Simulation summary

Within r2SCAN, the (111) surface plane of Ti₆Ru₇Al₁₆ in Fm3̄m, no. 225 (terminated by 3 Ti, with 3 Al beneath and, on the other side, terminated by 3 Al, with Al beneath) is found to have an avg. surface energy γ_s of 1.85 J/m2 and a mean tensile surface stress averaged over in-plane directions of 1.4 N/m. Within r2SCAN+rVV10, the (101) surface plane of CuAu-type copper indium diselenide (CuIn-terminated, with Se beneath and, on the other side, Se-terminated, with Se and CuIn beneath) is found to have an avg. surface energy γ_s of 0.68 J/m2 and a mean tensile surface stress averaged over in-plane directions of 0.6 N/m. The (001) surface plane of Rb₂ZnI₄ (rubidium tetraiodozincate) in P2₁/m, no. 11 (Rb-terminated, with I beneath, from the bulk band edges) was studied in r2SCAN+rVV10, where its IP equals 5.38 eV. The (210) surface plane of SrGa₂As₂ in P2/m, no. 10 (Ga-terminated, with 2 Ga beneath) was studied in r2SCAN, where its displacement of surface gallium atoms away from the middle of the slab equals -0.63 Å.